First-principles data

| Crystal | Symmetry | Theory | ΔEf [eV atom⁻¹] |
|---|---|---|---|
| orthorhombic K2CoVO4(OH) | Ama2, no. 40 | r2SCAN+U | -1.94 |